Calculated properties

We ran BLYP+D3(BJ) on Mg₂GeSiN₄ (space group I-4) and found that its computed band gap is 3.79 eV.
We ran MS-PBEl on TaTiRu3 (space group Cmcm) and found that its computed band gap is 0.00 eV.
When ordered Ge₀.₂₅Sn₀.₆₂₅Si₀.₁₂₅ (space group Cmm2) is calculated with HSE06, the computed band gap is 0.00 eV.
When GeSSe (space group I2₁2₁2₁) is calculated with PBEsol+D3, the computed band gap is 1.84 eV.
As measured, V3Pd (Pm-3n) has a band gap of 0 eV (A15, a metal, no gap). When A15 V₃Pd is calculated with LDA, the computed band gap is 0.00 eV.
When SnSi₅C₆ (space group P3m1) (-1.6% biaxial strain parallel to (0001)) is calculated with r2SCAN, the computed band gap is 0.88 eV.
We ran r2SCAN+D3(BJ) on TiSe₂Cl₂ (space group P-1) (with the lattice vectors of ZrSe₂Cl₂) and found that its computed band gap is 0.90 eV.
We ran r2SCAN0 on CsSiS₃ (space group P-1) and found that its computed band gap is 4.23 eV.
When Ge₆SiC (space group R3m) (+0.5% [0001] uniaxial strain) is calculated with r2SCAN+rVV10, the computed band gap is 0.00 eV.
We ran HSE06 on Pt2Ni2CuRu3 (space group Fmmm) (-1% biaxial strain in the (001) plane) and found that its computed band gap is 0.00 eV.
When Ag₃SbO₄ (space group P-43n) (+2% [110] uniaxial strain) is calculated with HSE06 (remark: doubtful), the computed band gap is 0.75 eV.
When Cd₃ZnSeTe₃ (space group R3m) is calculated with DD-r2SCANH, the computed band gap is 1.55 eV.
We ran HSE06 on CsK₂BiF₆ (space group R3) (external pressure of 3 GPa) and found that its computed band gap is 6.24 eV.
When ZrTiPtSe6 (space group P3m1) is calculated with optB88-vdW, the computed band gap is 0.00 eV.
When BaHfS3 (space group Cmmm) is calculated with TASK, the computed band gap is 1.67 eV.
When Mo₂RuIr₅Al₄ (space group I4/mmm) (-0.8% [100] uniaxial strain) is calculated with HSE06, the computed band gap is 0.00 eV.
We ran HSE06 on Zr₂Pt₂PbSi (space group R3m) and found that its computed band gap is 1.24 eV.
Experimentally, PdSb2 (Pa-3) has a band gap of 0 eV (a metal, no gap). We ran LDA (VWN) on PdSb2 (space group Pnnm) and found that its computed band gap is 0.00 eV.
When ordered W₀.₅Mo₀.₅Rh (space group Pmmm) is calculated with HSE06, the computed band gap is 0.00 eV.
When Tl₂GeS (space group I-42d) is calculated with HSE06, the computed band gap is 0.00 eV.
In the lab, FeAs2 (marcasite/loellingite type, Pnnm) at ambient pressure shows a band gap of 0.22 eV (thermal gap, from slope Eg/2kT, intrinsic above 170 K, resistivity vs temperature). When loellingite FeAs₂ (external pressure of 8 GPa) is calculated with HSEsol (remark: doubtful: the k-points may have missed a band edge, or a crossing of bands), the computed band gap is 1.21 eV.
When Cs₃AuI₂ (space group I4/mmm) is calculated with HISS+SOC, the computed band gap is 3.35 eV.
When SrAg₂PbCl₆ (space group R-3) (external pressure of 4.5 GPa) is calculated with evGW0@r2SCAN, the computed band gap is 5.06 eV.
Experiment gives unstrained AlAs (F-43m) a band gap of 2.16 eV (approximate). When zinc blende AlAs (space group F-43m) (+1.5% biaxial strain in (001), no Poisson relaxation) is calculated with LDA, the computed band gap is 1.28 eV.